amorphous InGaZnO4 (cooled at 270 K/ps), O atom (neighbours Ga at 1.80 Å (which has 4 O), Ga at 1.91 Å (5 O), In at 2.18 Å (5 O); 1.93 Å from the defect) at an O vacancy (charge +2; the missing O was bonded to 1 In, 2 Ga and 1 Zn; nearest metals Ga at 2.1 Å, In at 2.2 Å, Ga at 2.3 Å, Zn at 2.4 Å and Ga at 3.6 Å) | r2SCAN meta-GGA (remark: such values missed their lab check; a learned potential made the glass) | quadrupole coupling C_Q of ¹⁷O 6.00 MHz | field-gradient asymmetry η 0.11